Calculated properties

Calculations on AlSb (F-43m) with Cd on 6.25% of the Al sites (1.1×10²¹ cm⁻³) (periodic array of neutral dopants, at the undoped r2SCAN+rVV10 lattice, no spin-orbit coupling) with r²SCAN (remark: not checked against measurements) yield a host-core-aligned shift of the valence band maximum (VBM) with doping of 0.164 eV, an unfolded weight at the valence band edge Ev of 90 %, a Cd character at the top of the valence band of 3.5 %, a ΔEC on doping (host-core aligned) of 0.095 eV, a band-unfolding weight of the CBM state of 97 % and a Cd contribution to the conduction band minimum of 2.3 %.

With HSE, we obtain for N on O's site next to Zn on Ga's site in beta-Ga2O3 in C2/m (charge +2, spin 1, on the Ga site with 4 O at a mean 1.84 Å and the O site with 3 Ga at a mean 1.91 Å, about C1 symmetry, nucleus: N with 1 O at 1.27 Å and 1 Zn at 2.20 Å, part of the defect and with the most spin) (remark: the ground state is unsure) a l = 1 component of the spin population in the atom's PAW sphere of 0.909 electrons.

Calculations on CO on fluorinated bixbyite Y2O3(111) (9.3 F/nm²) (associative (non-dissociative) adsorption at 0.52 nm⁻²) with r2SCAN+rVV10 (remark: one of several forms of this termination) yield a Q_Bader(adsorbate), net of 0.02 e and an adsorbate-induced shift of the vacuum level of -0.13 eV.

With RPBE ΔSCF on r2SCAN+rVV10 geometries, we obtain for a surface Ni atom (bonded to H and 4 Si, and to Si of the adsorbate; 0.2 Å above the adsorbate-free surface's top heavy atom) beside intact adsorbed SiH2(NEt2)2 on NiSi(010) (clean surface, Pnma indexing, b = shortest axis) (adsorbed at an areal density of 0.44/nm²) (remark: its lab check passed, but had no case like this; the thin slab distorts; the surface is metastable, as it has a lower form; its calibration, in a metal, may not carry over) an EB(Ni 2p3/2) (EF = 0, calibrated to one experimental line) of 853.68 eV.

Calculations on a C atom (in C4H12NSi; bonded to N and 3 C) of the adsorbed product of the step O-H* + SiH2(NHtBu)2 → O-SiH2(NHtBu)* + tBuNH2 on hydroxylated α-Al2O3(0001) surface with 15.3 bridging OH groups per nm² (adsorbed at an areal density of 0.73/nm²) with r2SCAN ΔSCF on r2SCAN+rVV10 geometries (remark: not checked against measurements; the product may have lower forms) yield an initial-state part of the C 1s shift (relative to C bonded to N and 3 C in gaseous SiH2(NHtBu)2) of -0.05 eV.

With RPBE on rescaled r2SCAN geometries, we obtain for a self-supporting film (orientation (101), thickness 0.83 nm) of orthorhombic iridium monosilicide in Pnma, no. 62 (12-atomic-layer slab, Ir-terminated on both sides, unrelaxed spacing of 0.21 Å to the subsurface Si layer) (remark: functionals differ widely on its moments) a highest atom-resolved magnetic moment of 0.00 μ_B.

With r2SCAN+rVV10, we obtain for the band of the O-H stretch of OH bonded to Si (one mode per cell) at the reacting site before the step O-Hf(C5H5)(OH)2* + H2O → O-Hf(OH)3* + CpH (earlier: HfCp(NMe2)3 binds at O-H and loses NMe2 as HNMe2, then H2O replaces the grafted group's NMe2 with OH, releasing HNMe2 (twice)) on α-cristobalite SiO2(101) with a single-silanol density of 4.9 nm⁻² (1.6 nm² surface cell) (remark: not checked against measurements) an IR band intensity per simulation cell (electric field along the surface normal) of 5.0 km/mol.

Calculations on the complex formed by interstitial O and a Zr-on-Hf substitution in monoclinic hafnia (charge -1, spin 1/2, about C1 symmetry, nucleus: Hf with 7 O at 2.05 to 2.24 Å, 3.18 Å from the atom with the most spin) with r2SCAN on HSE06 geometries (remark: this charge is never the stable one; the isotropic part lacks core polarization) yield a ¹⁷⁷Hf Fermi contact hyperfine interaction of -11.2 MHz and a ¹⁷⁷Hf dipolar HFC A_dip (A∥ = A_iso + 2A_dip) of -0.38 MHz.

Calculations on an O atom (bonded to 3 In and 1 Zn; 2.63 Å from the defect) at interstitial H (charge -1; as a hydroxyl; nearest metals In at 2.5 Å, In at 2.5 Å, In at 2.7 Å, Zn at 2.8 Å and In at 2.9 Å) in amorphous In-Zn oxide (In:Zn = 1:1) with HSE06 on r2SCAN geometries (remark: such values missed their lab check; a learned potential made the glass; it may ionize in a larger cell; metals trap two of the electrons, and in HSE06 such forms are almost never as stable as charge +1) yield a ¹⁷O NMR quadrupolar coupling parameter C_Q of 2.26 MHz.

With PBEsol ΔSCF on r2SCAN geometries, we obtain for the complex formed by a Ti-on-Al substitution and a Mg-on-Al substitution in aluminum nitride (charge 0, atom: Mg with 4 N at 2.01 to 2.07 Å, part of the defect) (remark: such values missed their lab check, which had only other elements; the frozen core may make Mg's shifts 10 to 20% too large) a Mg 2p XPS chemical shift vs. Mg on the Al site (q = -1) of 0.63 eV.

Calculations on the aqueous cleavage of the Si-N bond of Si(NH2)3-NH2 (a cluster model of silicon nitride) by H3PO4 (1 further explicit water, etchant at 1 mol/L, associative path) with ωB97M-V/C-PCM//B3LYP-D4 (remark: this method missed its lab check; ωB97M-V's Si-N barriers are far below those from measured etch rates) yield a Δ‡G at 25 °C (greatest increase from the reactants or any preceding local minimum) of 27.5 kJ mol⁻¹ and a log10 of the Eyring rate constant per bond (s⁻¹) at 25 °C and 1 M etchant of 8.0.

Calculations on the complex formed by a Zn-on-Ga substitution and a Fe-on-Ga substitution in gallium nitride (charge 0, spin 2, about C1 symmetry, nucleus: N with 1 Fe at 1.95 Å and 3 Ga at 1.95 to 1.97 Å, 1.95 Å from the atom with the most spin) with PBEsol on HSE06 geometries yield a ¹⁴N isotropic hyperfine coupling constant of 6.41 MHz, a nitrogen-14 anisotropic hyperfine parameter (A∥ − a)/2 of 1.39 MHz, a ¹⁴N nuclear quadrupole coupling constant of -0.79 MHz and a spin density integrated over the atom's Voronoi cell of 0.197 electrons.

Calculations on the polar Pca2₁ phase of HfO2 with 3.12 cat.% Ba and 6.25 cat.% Ta (unstressed, disorder represented by a single Hf29Ta2BaO64 quasirandom cell) with HSE06 on r2SCAN+rVV10 geometries (remark: not checked against measurements) yield a calculated band gap (counting any defect levels) of 4.98 eV.

Calculations on Co substituting for Al at the coincidence interface of RuAl(110) with O-terminated α-quartz SiO2(0001) (one solute atom per 1.26 nm², matched at 10:6 surface cells, rotated by 0°, SiO2 strained by 1.1% and -1%) with RPBE (remark: the same calculation in r2SCAN missed its lab check; an idealized interface, with no sites tried inside the SiO2; the partner has distorted; the host has moments that may be an artifact; the interface was relaxed in a higher electronic state; may depend strongly on the coverage; the conductor would break within itself first; the fracture surfaces are metastable; the bare oxygen-rich face may have a lower form) yield a Rice-Wang change in cleavage work per impurity atom (negative when embrittling), impurity left on the RuAl side of the cleaved interface of -0.40 eV.

Calculations on hexagonal ZnO (P63mc) in which As substitutes for 1.39% of the Zn (dopant concentration 5.9×10²⁰ cm⁻³) (periodic array of neutral dopants, at the undoped r2SCAN lattice, a competing form, site symmetry 3m) with r²SCAN (remark: not checked against measurements) yield an energy relative to the preferred form with site symmetry m of 0.22 eV, a mean NN distance dNN of As of 1.998 Å, a smallest interatomic separation between As and its nearest neighbors (NN) of 1.867 Å, a d_max(As–NN) of 2.041 Å and a magnitude of the As off-centring from the lattice site of 0.17 Å.

Calculations on cubic BN (F-43m) doped with Si on 1.56% of the B sites (1.3×10²¹ cm⁻³) (neutral dopants arranged periodically, fixed undoped r2SCAN cell, without spin-orbit interaction) with LAK on r2SCAN geometries (remark: the same calculation in HSE06 missed its lab check) yield an electron optical mass (pristine host, rigid-band model, same carrier concentration) of 0.426 m0 and an unscreened plasma frequency ħω_p (rigid-band model of the undoped host, same electron density) of 2.07 eV.

Calculations on the complex formed by S on a lattice site and Ge on a lattice site in silicon (total magnetic moment 0 μB for q = +2 and 1 μB for q = +1) with r²SCAN (remark: such values missed their lab check) yield a Franck–Condon relaxation energy in charge state +2 after a vertical transition from charge state +1 of 0.10 eV, a Huang–Rhys factor in charge state +2, starting from the geometry of charge state +1 of 5.3, an accepting-mode phonon energy ħΩ for charge state +2, along the +2/+1 configuration coordinate of 19 meV, a Franck–Condon relaxation energy in charge state +1 after a vertical transition from charge state +2 of 0.04 eV, a Huang–Rhys factor in charge state +1, starting from the geometry of charge state +2 of 3.2 and an accepting-mode phonon energy ħΩ for charge state +1, along the +2/+1 configuration coordinate of 14 meV.

Calculations on AlH(CH3)2 coadsorbed with a pre-existing Cp adlayer (2.4 per nm²) on Al/Ni-terminated NiAl(110) (supercell area of 1.64 nm²) with r2SCAN+rVV10//rev-vdW-DF2 (remark: the same calculation in rev-vdW-DF2 missed its lab check on clean surfaces; the layer rearranges into a higher form than its reference, and a lower one may exist; the search may have missed a lower arrangement of the layer) yield an adsorption energy, with more negative values meaning stronger binding of -2.05 eV.

Calculations on the reaction S-S + HBr → S-Br + H-S of one molecule with one S-S bond in a-GeS2 (for the bond with the lowest-lying transition state identified) with PBE0-D3(BJ) on r2SCAN+rVV10 geometries (remark: barely checked against measurements; a learned potential made the glass; probably about 0.2 eV too low, to judge by coupled cluster on molecules) yield an E_act with respect to the molecule's most favorable state next to the bond of 1.26 eV.

With RPBE//r2SCAN+rVV10, we obtain for the etch reaction MgCl2(s) + Hdmae(g) → MgCl(dmae)(g) + HCl(g) (dmae = 2-dimethylaminoethoxide) of bulk MgCl2 in R-3m (remark: only r2SCAN+rVV10 has a lab check's verdict) an overall reaction energy, normalised to the number of atoms removed of 1.70 eV.

With collision-limit rate theory on CCSD(T)//ωB97X-D3(BJ), we obtain for the protolytic elimination of HCl from RhCl(CO)2 + HBr to form RhBr(CO)2 in the gas phase (remark: the same calculation in ωB97M-V missed its lab check on rates; no saddle was found, and the real rate may be far lower) a log10 k∞ at 100 °C (upper limit, k∞ in cm³ molecule⁻¹ s⁻¹) of -9.5, a log10 k∞ at 200 °C (upper limit, k∞ in cm³ molecule⁻¹ s⁻¹) of -9.5, a log10 k∞ at 300 °C (upper limit, k∞ in cm³ molecule⁻¹ s⁻¹) of -9.4 and a log10 k∞ at 400 °C (upper limit, k∞ in cm³ molecule⁻¹ s⁻¹) of -9.4.

Calculations on the gas-phase reaction CoCp(CO)2 + Si(OH)(OSiH3)3 → Co(OH)(CO)2 + Si(OSiH3)3(cyclo[CHCHCHCHCH]) (second reactant: a molecular model of a lone silanol; surface modeled: silica) with r2SCAN-D4//ωB97X-D3(BJ) (remark: not checked against measurements) yield a reaction enthalpy ΔHr (298 K) of 264.1 kJ mol⁻¹.

With RPBE//rev-vdW-DF2, we obtain for the surface reaction CH3CHC_ads → CH2CHC_ads + H_ads on Ti5Si3(0001), Si/Ti termination (remark: not checked against measurements; the program warned about an electronic state) a ΔrE for separately adsorbed species of -0.87 eV.

With r2SCAN+rVV10, we obtain for the reaction Bi (second layer) + Si (top layer) → Bi (top layer) + Si (second layer) (direct exchange between the top two layers; the two bonded atoms swap places directly, with no adatom or vacancy to help) on clean Si(001)-2×1 at an in-plane strain of +3.0% (2.51 nm² supercell) (remark: a bare dimer is flat rather than buckled in some state; its electronic state is in doubt; on this stretched face a flat dimer may be lower) a ZPE correction to the activation barrier, measured from an intermediate of -0.02 eV and a ΔZPE of reaction of 0.02 eV.

Calculations on a Ga atom (bonded to 5 O at 1.86 to 2.06 Å) in In-Ga-O in the amorphous phase (In:Ga at. ratio 1:2) (no defects, quench #6) with HSE06 on r2SCAN geometries (remark: such values missed their lab check; a learned potential made the glass) yield a ⁷¹Ga QCC (C_Q) of -7.3 MHz.

With harmonic transition-state theory on optB88-vdW//rev-vdW-DF2, we obtain for the reaction CH2N* → CH2* + N* on Al/Cu-terminated η2-CuAl(001) (axes b < c < a) (remark: the same calculation in rev-vdW-DF2 missed its lab check on barriers; a structure isn't fully relaxed) a log10 of the rate constant of the forward reaction in s⁻¹ at 200 °C of -5.4, a log10 of the rate constant of the forward reaction in s⁻¹ at 300 °C of -2.1 and a log10 of the rate constant of the forward reaction in s⁻¹ at 400 °C of 0.2.

Calculations on SiH3N(CH3)2 on Si-terminated NbSi2(10-12) with 6.5 Br atoms per nm² preadsorbed (supercell area of 1.53 nm²) with rev-vdW-DF2 (remark: this method missed its lab check on clean surfaces; the surface itself rearranges; an adsorbed state may be short-lived; it may split as it lands; it binds differently on the clean surface) yield a change in adsorption energy relative to the clean surface (positive = weaker binding) of 1.29 eV.

Calculations on P42/nmc tetragonal Hf0.5Zr0.5O2, Ho on 12.5% of cation sites, compensating O vacancies on 3.12% of O sites (unstressed, disorder represented by a single Hf14Zr14Ho4O62 quasirandom cell) with r2SCAN+rVV10 (remark: not checked against measurements) yield a direction-averaged optical permittivity of 4.81.

Calculations on an In atom (bonded to 6 O; 3.85 Å from the defect) at an O vacancy holding one H (charge -1; as H on metal; the missing O was bonded to 2 In and 1 Zn; nearest metals In at 1.4 Å, In at 2.0 Å, Zn at 3.1 Å, Zn at 3.2 Å and In at 3.7 Å) in In-Zn-O in the amorphous phase (In:Zn at. ratio 2:1) with r²SCAN (remark: not checked against measurements; a learned potential made the glass; metals trap two of the electrons, and in HSE06 such forms are almost never as stable as charge +1; includes a lasting rearrangement of the glass; without the cell's charged background, about 0.2 eV higher per unit of positive charge; with the core hole its sign may differ) yield an initial-state In 1s core-level binding energy shift relative to the In average in the defect-free film of -0.18 eV and a ΔEB(In 1s, initial state) with respect to the same site in the defect-free cell of 0.16 eV.

With PBEsol on r2SCAN geometries, we obtain for dissolved Cd in Mo3Al in Pm-3n (rich limits set by the pure elements or spontaneous vacancies, ignoring other compounds) (remark: the same calculation in r2SCAN missed its lab check; this route is in doubt) an equilibrium activation energy Q for diffusion via Mo vacancies in the Mo-rich limit, measured from its lowest-energy site of 7.08 eV and a Q (V_Mo mechanism, equilibrium, Al-rich, from the most stable site) of 5.49 eV.

With PBEsol ΔSCF on HSE06 geometries, we obtain for a Si atom (bonded to 2 O at 1.62 to 1.66 Å, 1 N at 1.73 Å and 1 Si at 2.59 Å; 1.3 Å from the defect's centre; 3.3 Å into the amorphous Si2N2O from the interface) at an O vacancy (charge 0; 2.8 Å into the amorphous Si2N2O from the interface) in a stack of Si2N2O-on-silicon system with (001) substrate orientation (remark: atoms' shifts narrowly missed their lab check; one small model of the interface; the frozen core made Si's shifts 12% too large in test molecules) a ΔEB(Si 2p) relative to the same atom in the defect-free system of -0.73 eV, a Si 2p chemical shift due to initial-state effects, relative to the same atom in the defect-free system of -0.05 eV and a Si 2p ΔBE, final-state part (with defect minus without, same atom) of -0.68 eV.

With GGA-PBEsol, we obtain for the polar Pca2₁ phase of Hf0.5Zr0.5O2 with 12.5 cat.% La and 6.25 cat.% Mo (stress-free, one Hf13Zr13La4Mo2O64 SQS, most favourable unconstrained ferroelectric reversal path identified in a cell of 32 f.u.) (remark: not checked against measurements; the path passes a structure below both polar states; its saddle is one of uniform reversal) an energy barrier to polarisation reversal, ΔEb of 5.2 meV per formula unit.